We ran ωB97M-V//r2SCAN+rVV10 on PMe3 adsorbed on α-cristobalite SiO2(101) with 4.9 single silanols per nm² (0.61 intact molecules per nm²) (remark: the same calculation in r2SCAN+rVV10 missed its lab check) and found that its adsorption energy (negative if bound) is -0.64 eV.